Calculated properties

When a zinc dopant on a silicon site in β-silicon nitride (charge -2) is calculated with DFT (r2SCAN), the distance from Zn to N (the 3 nearest N) is 1.93 Å, the stretching force constant between Zn and N (the 3 nearest N) is 9.4 eV/Å², the distance from Zn to N (the 4th nearest N) is 1.93 Å and the stretching force constant between Zn and N (the 4th nearest N) is 8.8 eV/Å².